CuAu-ordered copper aluminum sulfide by DFT-r2SCAN => formation energy per atom -0.96 eV per atom
SrYAl6 (P4/nmm) by DFT-r2SCAN => formation energy per atom -0.32 eV per atom
Th3O4Se2 (I4/mmm) by r²SCAN+rVV10 => formation energy per atom -3.59 eV per atom
TiPt3 (I4/mmm) by DFT-r2SCAN => formation energy per atom -0.88 eV per atom